| crystal | system | method | Φ (with adsorbate) [eV] |
|---|---|---|---|
| Cu(111) (clean surface) | intact adsorbed Ti(OMe)4, areal coverage of 1.14 per square nanometer | r2SCAN on r2SCAN+rVV10 geometries | 3.62 |